[r2SCAN on HSE06 geometries] monoclinic ZrO2 (P21/c), Nb on Zr's site next to interstitial F, charge +1, spin 1/2, about C1 symmetry, nucleus: F with 2 O at 2.11 to 2.36 Å and 3 Zr at 2.25 to 2.44 Å, part of the defect, 2.11 Å from the atom with the most spin (remark: a lower, rearranged state exists): net spin on the atom (in its Voronoi cell) = 0.093 electrons